Simulation summary

SevenNet-0 (machine-learned potential) predicts that the barium niobium tin oxide Ba₃NbSn₂O₉ (P3̄m1, no. 164) has a ΔEf of -2.43 eV per atom.
AM05 gives VPt4 (I4/m) (remark: doubtful: it includes the strain energy of another functional's geometry) a ΔEf of -0.37 eV per atom.
DFT-PBEsol predicts that the scandium bismuth oxide ScBiO₄ (Cmmm, no. 65) has a ΔEf of -2.05 eV per atom.
DFT-PBEsol gives ordered Al₀.₄In₀.₄Ga₀.₂N (R3̄m, no. 166) a ΔEf of -0.38 eV per atom.
DFT-PBEsol gives Ni₇Zn intermetallic (Fm3̄m, no. 225) a ΔEf of -0.07 eV per atom.
RPA@r2SCAN gives the scandium cobalt nickel boride ScCoNiB₂ (I4̄m2, no. 119) a ΔEf of -0.55 eV per atom.
AM05 gives the strontium calcium bismuth sulfide Sr₂Ca₂Bi₂S (I4/mmm, no. 139) a ΔEf of -1.23 eV per atom.
DFT-PBEsol gives ordered Ga₁.₅Al₀.₅PN (Pmm2, no. 25) a ΔEf of -0.38 eV per atom.